DFT results

DFT (r2SCAN) run on orthorhombic Sn₂InCuCo₂Ta₂Hf in Amm2, orthorhombic finished: magnetic moment = 0.00 μB per atom
DFT (r2SCAN) run on KCa6Bi2SeCl5 in I4mm finished: volume = 30.3 Å³ per atom